Calculated properties

rev-vdW-DF2 run on AlF2I/Ni2Al3(10-11) (Al-terminated) (remark: this method missed its lab check) finished: adsorption energy E_ads (negative = bound) = -2.70 eV, E_f (vs. Al(s), HF(g), HI(g), H2(g)) = -6.08 eV
HSE run on wurtzite AlN in P63mc, Ru on Al's site, charge -1, spin 1, about C3v symmetry, nucleus: Al with 4 N at 1.86 to 1.93 Å, 3.21 Å from the atom with the most spin, mean of 3 alike (remark: the ground state is unsure; the isotropic part lacks core polarization) finished: principal ²⁷Al hyperfine coupling of smallest magnitude = 4.18 MHz, intermediate-magnitude principal component of A(²⁷Al) = 4.37 MHz, largest-magnitude principal value of the ²⁷Al hyperfine tensor = 5.86 MHz
a mean-field microkinetic model on rev-vdW-DF2 (worse than guessing on published processes) run on three-step thermal ALD of Mo5Si3 with MoCl5, SiHCl3 and H2 pulses, in that order, on Si-terminated Mo5Si3(110), doses: 10 Pa for 2 s then 100 Pa for 10 s then 100 Pa for 10 s, with 5 s purges (remark: this model missed its lab check; some by-products' volatility is assumed; saturation is unsure, as dense layers rebuild the surface; no growth of Mo5Si3, with solid MoCl2 favoured; that may be false, as this functional puts deposition too far uphill) finished: net number of Mo atoms deposited per unit area per cycle at 100 °C = 0.00 atoms/nm², net number of Si atoms deposited per unit area per cycle at 100 °C = 0.00 atoms/nm², net number of Mo atoms deposited per unit area per cycle at 200 °C = 0.00 atoms/nm², net number of Si atoms deposited per unit area per cycle at 200 °C = 0.00 atoms/nm²
PBE0-D3(BJ)/SMD//B3LYP-D4 run on the aqueous cleavage of the Si-Sb bond of SiF3-SbH2 (a cluster model of antimony-doped silicon) by HF2⁻, 3 further explicit waters, etchant at 1 mol/L, associative path (remark: this method missed its lab check) finished: G(reactant complex) − G(separated reactants) at 25 °C = 32.9 kJ/mol, Gibbs free energy change at 25 °C from the separated reactants to transition state 1 (Si-F bond-forming step) = 34.3 kJ/mol, free-energy difference at 25 °C (first intermediate, an adduct, minus separated reactants) = -5.4 kJ/mol, free energy of the second transition state (Si–F bond formation and hydrogen transfer) with respect to the isolated reactants at 25 °C = 21.7 kJ/mol, ΔG(IM2) relative to isolated reactants (adduct, T = 25 °C) = 1.0 kJ/mol, free energy of the third intermediate, with the bond cleaved and a new group attached to the centre, with respect to the isolated reactants at 25 °C = -5.1 kJ/mol
r²SCAN run on amorphous In-Zn oxide (In:Zn = 1:5), Zn atom (bonded to 4 O; 3.56 Å from the defect) at an O vacancy (charge +2; the missing O was bonded to 2 In and 2 Zn; nearest metals Zn at 2.0 Å, In at 2.4 Å, Zn at 2.6 Å, In at 2.9 Å and Zn at 3.3 Å) (remark: such values missed their lab check; a learned potential made the glass) finished: ⁶⁷Zn quadrupolar coupling constant C_Q = 10.3 MHz, asymmetry ηQ of the quadrupole coupling tensor = 0.34
DD-PBE0 on HSE06 geometries run on hexagonal La2O3 in P-3m1, Hf on La's site next to interstitial O, charge 0, spin 1/2, about Cs symmetry, nucleus: O with 1 Hf at 2.02 Å, 1 O at 2.13 Å and 2 La at 2.47 Å, part of the defect, 2.13 Å from the atom with the most spin (remark: this charge is never the stable one) finished: isotropic ¹⁷O hyperfine constant A_iso = -74.9 MHz, anisotropic ¹⁷O hyperfine coupling constant b (A∥ = a + 2b) = -73.3 MHz, nuclear quadrupole coupling constant of ¹⁷O = -7.95 MHz, Voronoi atomic spin population ρ = 0.464 electrons
r²SCAN on HSE06 geometries run on 4H-carborundum in No. 186, Os(Si) defect, 4H polytype, charge -1, spin 1/2, on the hexagonal site of Si, about Cs symmetry, nucleus: Si with 4 C at 1.88 to 1.90 Å, 3.09 Å from the atom with the most spin, mean of 2 alike (remark: the isotropic part lacks core polarization) finished: ²⁹Si isotropic hf coupling (Axx + Ayy + Azz)/3 = -13.4 MHz, ²⁹Si anisotropic HFCC A_aniso (A∥ = A_iso + 2A_aniso) = -0.94 MHz
PW6B95-D3(BJ)//ωB97X-D3(BJ) run on reactant-side complex (gas-phase insertion, SiH(CH3)3 + SiHCl → CH3SiH(CH3)SiHClCH3), singlet (remark: not checked against measurements) finished: enthalpy at 298 K with respect to the infinitely separated reactants = -49.2 kJ/mol
PBEsol + non-self-consistent spin-orbit coupling on rescaled r²SCAN geometries run on tungsten monocarbide in No. 187, free-standing 0.71 nm thick (0001) film, 5 atomic layers, both faces W-terminated, with 6.8 F atoms/nm² adsorbed in an ordered layer on the top face, 300 K, current along [1-100] (remark: not checked against measurements) finished: conductance per unit width in the ballistic limit = 5.02 G₀/nm, area-specific ballistic conductance G_bal/A = 0.550 ×10¹⁵ S/m², Sharvin conductance per unit area relative to the bulk value = 1.85, conductivity relative to bulk at the same constant relaxation time = 1.44, ballistic conductance normalised by that of the bare film for the same transport direction = 0.817
r²SCAN on HSE06 geometries run on wurtzite GaN in P63mc, Mn on Ga's site next to S on N's site, charge 0, spin 5/2, about Cs symmetry, nucleus: Ga with 4 N at 1.91 to 1.97 Å, 3.3 Å from the atom with the most spin (remark: the isotropic part lacks core polarization; in a test radical the isotropic part was over 25% off the all-electron value) finished: ⁶⁹Ga isotropic hyperfine coupling = 11.4 MHz, ⁶⁹Ga anisotropic hyperfine parameter b (A∥ = a + 2b) = 0.80 MHz
r²SCAN ΔSCF run on amorphous In-Ga oxide (In:Ga = 2:1), O atom (of a hydroxyl; neighbours In at 2.24 Å (which has 5 O), In at 2.29 Å (6 O), In at 2.37 Å (6 O); H at 0.982 Å; 0.98 Å from the defect) at interstitial H (charge -1; as a hydroxyl; nearest metals In at 2.4 Å, In at 2.5 Å, In at 2.5 Å, In at 2.9 Å and Ga at 3.2 Å) (remark: a learned potential made the glass; it may ionize in a larger cell; metals trap two of the electrons, and in HSE06 such forms are almost never as stable as charge +1; includes a lasting rearrangement of the glass; without the cell's charged background, about 0.2 eV higher per unit of positive charge) finished: O 1s XPS binding energy shift vs. the mean over O atoms in the defect-free film = 0.59 eV
RPBE run on W in Im-3m, Ga migration by the vacancy mechanism, path: the lowest for long-range travel, on W's site, paired with a vacancy of W (remark: the same calculation in PBEsol missed its lab check) finished: lowest eigenvalue of the saddle-point elastic dipole tensor relative to the orientation-averaged ground state (positive for lattice expansion) = -4.7 eV, intermediate principal component of the activation elastic dipole, saddle point minus orientation-averaged ground state (positive if it expands the crystal) = 3.0 eV, largest principal value of the saddle-point elastic dipole tensor relative to the orientationally averaged ground-state dipole tensor (positive for lattice expansion) = 3.4 eV
HISS run on zinc-blende ZnS, Vac(S) defect, net spin 1 μB at charge -1 and 0 μB at charge -2 (remark: such barriers missed their lab check, and real ones can be far lower) finished: classical electron trapping barrier from configuration-coordinate potential energy curves, defect charge -1 before capture = 0.02 eV, activation barrier for capture of an electron at charge -1, Marcus model = 0.02 eV
LAK on r²SCAN geometries run on a-In–Ga–Zn–O with cation ratio In:Ga:Zn = 2:1:3, O atom (bonded to 2 In and 1 Zn; 3.99 Å from the defect) at an O vacancy (charge 0; the missing O was bonded to 3 In; nearest metals In at 1.9 Å, In at 2.0 Å, In at 2.6 Å, Ga at 2.7 Å and Ga at 3.2 Å) (remark: such values missed their lab check; a learned potential made the glass) finished: NQCC C_Q for ¹⁷O = 4.33 MHz
LAK ΔSCF on r²SCAN geometries run on amorphous Ga-Zn oxide (Ga:Zn = 1:2), defect-free, quenched sample 4 (remark: such values missed their lab check; a learned potential made the glass) finished: change in the average O 1s − Ga 2p binding energy difference relative to crystalline β-Ga2O3 = -0.04 eV, mean O 1s − Zn 2p core-level binding energy difference minus that of crystalline ZnO = -0.25 eV
LAK ΔSCF on r²SCAN geometries run on a-In–Ga–Zn–O with cation ratio In:Ga:Zn = 1:2:1, Ga atom (with a share of the trapped electrons; neighbours O at 1.89, 1.92 and 1.95 Å; nearest metal Ga at 2.46 Å; 4.03 Å from the defect) at interstitial H (charge -1; as a hydroxyl; nearest metals In at 2.7 Å, In at 2.9 Å, Ga at 3.1 Å, Ga at 3.2 Å and In at 3.2 Å) (remark: not checked against measurements; a learned potential made the glass; metals trap two of the electrons, and in HSE06 such forms are almost never as stable as charge +1; includes a lasting rearrangement of the glass; without the cell's charged background, about 0.2 eV higher per unit of positive charge) finished: Ga 2p XPS binding energy shift vs. the mean over Ga atoms in the defect-free film = -0.23 eV